Calculated properties

[PBEsol (partly with r2SCAN force constants) + T-matrix and Boltzmann transport] 3C-silicon carbide, substitutional vanadium on the C site, charge state +1, 2 unpaired electrons, off-site V resembling a vacancy-interstitial pair, free-carrier scattering neglected, defect concentration 1 × 10²⁰ cm⁻³ (remark: the same calculation in r2SCAN missed its lab check on dopants that give free carriers; leaves out scattering by the defect's spin or reorientation; may not be converged in the phonon mesh; sensitive to a small gap between the defect's levels): lattice thermal conductivity at 300 K with defect scattering from the mass difference only = 274 W/(m K)
[HSE06 (partly with r2SCAN force constants) + T-matrix and Boltzmann transport] cubic boron arsenide (#216), substitutional Y on the B site (Y(B)), off-centre Y configuration with q = +2, phonon–electron scattering omitted (remark: the same calculation in r2SCAN missed its lab check on dopants that give free carriers; rough, as it's largely extrapolated to long waves; rough, as its electronic state depends on the k-points; the force constants are rough): lattice part of the thermal conductivity at 300 K with 1 × 10²¹ defects per cm³ = 23.9 W/(m K)